Calculated properties

- amorphous SiO2 with 4.1 OH/nm², reaction O-[C3H9Si]* + Ta(NMe2)5 → O-Ta(NMe2)4* + [C3H9Si]NMe2 (Ta(NMe2)5 = pentakis(dimethylamido)tantalum) at a full inhibitor layer of (dimethylamino)trimethylsilane (bound by SiMe3(NMe2) + H* → SiC3H9* + C2H7N; 2.8 per nm²), 1.45 nm² cell, gas at 10 Pa: transition-state theory on rev-vdW-DF2//r²SCAN+rVV10 (remark: not checked against measurements; from a constrained structure, not a true saddle; one patch of a glass that a learned potential made; the slab has a lower form; with estimated vibrations) log10 of the surface reaction rate constant relative to the adsorbed state, k in s⁻¹, T = 250 °C -22.3
- Pca2₁ Hf0.5Zr0.5O2 with 6.25% Ge on the cation sites, clamped to the polar phase's (001) plane at -2% biaxial strain, in its own lowest orientation, one quasi-random Hf15Zr15Ge2O64 cell: r²SCAN+rVV10 (remark: not checked against measurements) energy relative to the polar o-phase (Pca2_1) film -9.5 meV per formula unit
- amorphous InGaZnO4, O atom (bonded to 1 In, 1 Ga and 2 Zn at 1.92 to 2.13 Å), defect-free, quenched sample 7: r2SCAN meta-GGA (remark: such values missed their lab check; a learned potential made the glass) nuclear quadrupole coupling constant C_Q of ¹⁷O 1.77 MHz, EFG tensor asymmetry 0.67
- (110)-oriented SrTiO3/BaZrO3 perovskite superlattice, 3 and 1 cation planes in turn, stress-free, space group Pmc21, pseudocubic axes a ≤ b: DFT-LDA (remark: the same calculation in r2SCAN+rVV10 missed its lab check; the cell is polar, so this may be a frozen ferroelectric's response; its symmetry isn't settled; omits the quantum motion that keeps real SrTiO3 non-polar) soft phonon frequency for polarization along a 42 cm⁻¹, soft-mode frequency along the b axis 42 cm⁻¹, ω_soft (E ∥ c) 149 cm⁻¹, soft-mode share of the a-axis lattice permittivity 0.35, soft-mode share of the b-axis lattice permittivity 0.35, fractional soft-mode contribution to ε_ion along c 0.28
- monoclinic HfO2, In–vacancy complex (In(Hf)–Va(O)), charge +2, spin 1/2, on the O site with 3 Hf at a mean 2.08 Å, about C1 symmetry, nucleus: Hf with 7 O at 2.06 to 2.24 Å, 3.38 Å from the atom with the most spin: HSE06 hybrid DFT (remark: the isotropic part lacks core polarization) principal component of A(¹⁷⁷Hf) with the smallest absolute value -2.56 MHz, intermediate-magnitude principal value of the ¹⁷⁷Hf hyperfine tensor -2.75 MHz, ¹⁷⁷Hf principal hyperfine coupling constant (largest in magnitude) -2.98 MHz
- the aqueous cleavage of the In-As bond of In(OH)2(H2O)-AsH2 (a cluster model of InAs) by acid hydrolysis with H3O⁺, 3 further explicit waters, etchant at 1 mol/L, hydrolysis: PBE0-D3(BJ)/SMD//B3LYP-D4 (remark: this method missed its lab check; the change with temperature is unreliable; the metal has fewer neighbors than in many solids, so may react far more easily than its film; the metal may hold too few waters; ωB97M-V's barriers on metals are below measured ones) log10(k_Eyring/s⁻¹) per bond at 80 °C with 1 mol/L etchant -0.1, log10(k_Eyring/s⁻¹) per bond at 160 °C with 1 mol/L etchant 2.3
- the reaction Al(N(CH3)2)2(Me-amd)* → Al(N(CH3)2)2* + Me-amd* on Al/Ni-terminated NiAl(110), Me-amd: N,N'-dimethylacetamidinate: r²SCAN+rVV10//rev-vdW-DF2 (remark: this method puts whole depositions too far uphill) reaction energy with each species adsorbed separately 0.10 eV
- gaseous Ru(OH)2, name: dihydroxoruthenium: CCSD(T)//ωB97X-D3(BJ) (remark: not checked against measurements) vertical ionisation energy (VIE) 9.18 eV, electron affinity at the fixed neutral geometry 1.47 eV, electron affinity (adiabatic) 1.64 eV, anion VDE 1.73 eV
- Ni2 cluster on Cu(111), lowest flat-lying form: r²SCAN+rVV10 shortest Ni-Ni distance in the cluster 2.25 Å, d_min to surface Cu 2.35 Å, cluster charge by Bader (QTAIM) partitioning 0.07 e, net spin magnetization of the cluster by Hirshfeld partitioning 1.8 μB, energy to detach the cluster from the support with its shape held frozen (positive if bound) 4.75 eV
- gas-phase dissociative electron attachment e⁻ + GeMe3(iPr) → GeMe3⁻ + iPr: r²SCAN-D4//ωB97X-D3(BJ) (remark: not checked against measurements) thermodynamic threshold (T = 0 K) 1.69 eV
- interstitial hydrogen impurity at the (101) twin plane of NiSi (MnP prototype), 0.99 solute atoms per nm²: r²SCAN + Landauer transport (remark: this method missed its lab check on pure metals' clean boundaries; a lower structure may exist; may not be converged) solute-induced increase in specific grain boundary resistance -0.19 fΩ m², AR 1.49 fΩ m², mean electron reflectivity 48.1 %, Landauer conductance divided by cross-sectional area 0.3238 ×10¹⁵ S/m²
- α-Si3N4, Se-on-N substitution (Se(N)), on the 6c site with 3 Si neighbours at a mean 1.73 Å: r²SCAN with HSE06 band edges (remark: the host's gap may be too narrow; this method missed its lab check) (−1/+1) charge transition level above the VBM 4.25 eV, (−1/+1) charge transition level below the CBM 1.88 eV
- pristine TiN(100) compared to amorphous Si3N4 bearing NH2 (4.3 nm⁻²) and NH (4.3 nm⁻²), initial uptake of bis(ethylcyclopentadienyl)ruthenium after the inhibitor butyltrihydroxysilane (100 Pa; a full layer wherever it stays), precursor at 10 Pa: transition-state theory on optB88-vdW//r²SCAN+rVV10 (no better than guessing on published processes) (remark: r2SCAN+rVV10 missed its lab check on sticking probabilities; first steps on ideal surfaces, not a film's selectivity; one patch of a glass that a learned potential made; the slab has a lower form; this approach missed its lab check on selectivity; uptake on Si3N4 may be too high; uptake on TiN(100) may be too low) log₁₀ of the uptake selectivity ratio, TiN(100) over Si3N4, at 150 °C -74.9, log₁₀ of the uptake selectivity ratio, TiN(100) over Si3N4, at 250 °C -60.5, log₁₀ of the uptake selectivity ratio, TiN(100) over Si3N4, at 350 °C -50.7
- supported In_4 cluster on bare TiN(100), lowest flat-lying form: r²SCAN+rVV10 shortest In-In distance in the cluster 3.10 Å, d_min to surface N 2.38 Å, cluster charge by Bader (QTAIM) partitioning 0.02 e, net spin magnetization of the cluster by Hirshfeld partitioning 0.0 μB, energy to detach the cluster from the support with its shape held frozen (positive if bound) 5.23 eV
- amorphous indium-gallium oxide (3:1 In:Ga), Ga atom (bonded to 5 O; to 4 O without the defect; 3.87 Å from the defect) at interstitial H (charge -1; as H on metal; nearest metals In at 1.8 Å, In at 1.9 Å, Ga at 2.8 Å, Ga at 3.0 Å and Ga at 3.7 Å): LAK on r²SCAN geometries (remark: such values missed their lab check; a learned potential made the glass; usually not the lowest form at this charge) nuclear quadrupole coupling constant C_Q of ⁷¹Ga -17.7 MHz
- 3C-GaP, O-on-P substitution (O(P)), charge -1: r2SCAN meta-GGA average partial charge from Bader analysis of 2 phosphorus atoms 3.8 Å away from the defect center -0.81 e, average partial charge from Bader analysis of 2 gallium atoms 4.0 Å away from the defect center 0.79 e, average partial charge from Bader analysis of 3 phosphorus atoms 4.1 Å away from the defect center -0.79 e, P Bader charge (one atom, 4.6 Å from the defect center) -0.81 e, P Bader charge (one atom, 4.7 Å from the defect center) -0.80 e, average partial charge from Bader analysis of 2 gallium atoms 5.2 Å away from the defect center 0.79 e
- amorphous Al2O3 with 7.2 OH per nm², reaction [C6H13S]* + MoO2Cl2 → Cl* + [C6H13S]MoO2Cl at a full inhibitor layer of hexanethiol (bound by HexSH + OH* → C6H13S* + H2O; 4.5 per nm²), less one molecule per cell,, 1.11 nm² cell: r²SCAN+rVV10 (remark: not checked against measurements; one patch of a glass that a learned potential made; the separated products may be too high; the slab has a lower form) reaction energy from the separated reactants to the separated products 0.32 eV
- RuO2 (space group P42/mnm), neutral Ru vacancy, removed Ru referred to the pure element: RPBE on rescaled r²SCAN geometries (remark: not checked against measurements; run without spin, though r2SCAN would give the crystal moments) ΔE_f 2.35 eV
- the first intermediate in the aqueous cleavage of the Ga-P bond of Ga(OH)2(H2O)-PH2 (a cluster model of GaP) by HF, 2 further explicit waters, etchant at 1 mol/L, a path on which the metal first binds the new group; at this point: with the bond whole and a new group other than water on the metal: ωB97M-V/SMD//B3LYP-D4 Wiberg bond order (WBO) of the gallium–phosphorus bond to the leaving group 0.97, IAO partial charge of the central Ga 1.15 e, partial charge on the leaving phosphorus from intrinsic atomic orbital analysis -0.20 e, bond order (Wiberg) of the new Ga–F linkage 0.52
- Σ5 (310)[001] symmetric tilt grain boundary in rock-salt TiC: RPBE (remark: not checked against measurements) W_sep (work of separation) 1.84 J m⁻²
- gas-phase dissociative ionization e⁻ + ZnMeF → ZnMe + F⁺ + 2 e⁻: ωB97M-V//ωB97X-D3(BJ) (remark: not checked against measurements) thermodynamic threshold (T = 0 K) 22.96 eV
- GaN (wurtzite), Zn content 16.7% and Nb content 8.33% of cation sites, stress-free, one quasi-random Ga36Zn8Nb4N48 cell, lowest unconstrained path found for polarization reversal in 48 formula units: DFT (PBEsol) (remark: not checked against measurements) polarization reversal barrier 100.8 meV per formula unit
- In-As bond oxidation in an aqueous medium with Br2 as the oxidizing agent (InAs represented by an In(OH)2(H2O)-AsH2 cluster), 3 further explicit waters, etchant at 1 mol/L, multistep oxidation: r²SCAN-D4/SMD//B3LYP-D4 (remark: this method missed its lab check; the change with temperature is unreliable; another path, with a much lower barrier, may be taken instead; rough, as its top isn't a saddle; the metal has fewer neighbors than in many solids, so may react far more easily than its film; the metal may hold too few waters; ωB97M-V's barriers on metals are below measured ones) log10(k_Eyring/s⁻¹) per bond at 80 °C with 1 mol/L etchant 9.4
- substitutional Al on the Sc site at the Al3Sc(111)/Ru(0001) coincidence interface, one antisite atom per 0.87 nm², matched at 3:13 surface cells, rotated by 16.1°, Ru strained by 2.7% and 2.7%: r2SCAN meta-GGA (remark: this method missed its lab check; an idealized interface, with no sites tried inside the Ru; the conductor would break within itself first) Rice–Wang change in the work of separation per antisite atom on the Al3Sc fracture surface (negative if embrittling) 0.59 eV, change in the work of separation per unit area, antisite atom on the Al3Sc fracture surface 0.11 J m⁻²
- Dy-doped layered hexagonal GaN (33.3% of cation sites, layers held flat), stress-free, one quasi-random Ga32Dy16N48 cell: r²SCAN+rVV10 effective number of nearest neighbors of Ga 3.6, mean bond distance of Ga to its bonded neighbours 1.983 Å, effective number of nearest neighbors of Dy 4.6, mean bond distance of Dy to its bonded neighbours 2.265 Å, effective number of nearest neighbors of N 3.5, mean bond distance of N to its bonded neighbours 2.042 Å
- bare W(110), reaction C2F3O* → CF3* + CO* at a full inhibitor layer of CF3COOH (bound by CF3COOH → C2OF3* + O* + ½ H2; 3.4 per nm²), 1.48 nm² cell: rev-vdW-DF2//r²SCAN+rVV10 (remark: r2SCAN+rVV10 missed its lab check on layers' densities and losses; the products may lie far above their lowest places) E_rxn, adsorbed final state 1.15 eV
- second intermediate in the aqueous cleavage of the Si-N bond of SiF3-NHSiH3 (a cluster model of silicon nitride) by F⁻, 3 further explicit waters, etchant at 1 mol/L, associative path; at this point: adduct: B3LYP-D4/C-PCM Si–N distance to the leaving group 1.781 Å, interatomic distance between Si and O in the new bond 2.002 Å, bond angle between the newly attached and departing groups 88 °
- diamond cubic Si (space group Fd-3m), Ga on Si's site next to interstitial Fe, charge +1, spin 2, about Cs symmetry, nucleus: Si with 4 Si at 2.35 to 2.42 Å and 1 Fe at 2.46 Å, 2.46 Å from the atom with the most spin, mean of 2 alike: DD-PBE0 on HSE06 geometries (remark: the isotropic part lacks core polarization) isotropic part of the ²⁹Si hyperfine tensor 2.78 MHz, anisotropic part b of the silicon-29 hyperfine interaction (where A∥ = a + 2b) 1.15 MHz
- bare Ru(0001), H2O adsorbed on a full inhibitor layer of (dimethylamino)trimethylsilane (bound by SiMe3(NMe2) → SiC5H14N* + ½ H2; 1.9 per nm²), 1.57 nm² cell, gas at 10 Pa: transition-state theory on r²SCAN+rVV10 (remark: this method missed its lab check on layers' densities and losses) log10 θ_eq of the intact molecule at 250 °C, neglecting reactions -6.6
- the gas-phase dissociation MoCl2(CO)3 → MoCl(CO)3 + Cl: B2GP-PLYP-D3(BJ)//ωB97X-D3(BJ) (remark: not checked against measurements; a ground state's spin is unsure) bond dissociation energy at 0 K 3.05 eV
- gaseous MoBr(CO)4, name: bromotetracarbonylmolybdenum: ωB97X-D3(BJ) zero-point vibrational energy (ZPVE) 0.908 eV
- Ni adatom on free-standing 1H-WSe2 monolayer with a WSe_6 vacancy, one W removed with all six nearest Se: r²SCAN+rVV10 (remark: not checked against measurements; the empty opening is metastable; the atom falls into the opening, which then holds it; a hop in from further out wasn't calculated; leaving the opening costs more) through-sheet diffusion barrier from where the atom lands 0.00 eV